First-principles data

Task: estimate the DFT (r2SCAN) result for a (100) slab of In5Nb2 (about 10 Å thick, with Ga for the outermost In).
Answer: workfunction 4.1 eV

Q: What does BLYP give for the (110) surface of IrSc2Mg (Fm-3m) (4.7 Å film)?
A: The workfunction is 2.6 eV.

Q: What does hybrid DFT (HSE06) give for a (100) slab of Ni2PtCo3 (about 11 Å thick (on the ordered crystal's own axes))?
A: The workfunction is 4.2 eV.

Task: estimate the DFT (r2SCAN) result for the (100) surface of Mo6Ta (I4/mmm) (6.3 Å film) (remark: doubtful: the cells may differ in a second way, such as a distortion that only some of them made, so their differences needn't come from the stated change).
Answer: workfunction 3.9 eV